r²SCAN+rVV10 predicts that Cs3BeI5 in I4/mcm has a magnetic moment per atom of 0.0 μ_B/atom.

r2SCAN predicts that Al$_4$CrO$_5$(OH)$_5$ in Cm, no. 8 has a magnetic moment per atom of 0.0 μ_B/atom.